Simulation summary

Formula	Case	Functional	Remark	Result
SF6 adsorbed on Si(111), with one CH3 on each top Si atom	coverage 0.87 per nm², intact	r2SCAN+rVV10	-	net charge of the adsorbed species by Bader partitioning -0.02 e; adsorption-induced vacuum level shift -0.02 eV
GaP	O_i, neutral	PBEsol (partly with r2SCAN force constants) + T-matrix	not checked against measurements; rough, as an atom is too loosely held to be harmonic	resonance frequency for phonon scattering 0.63 THz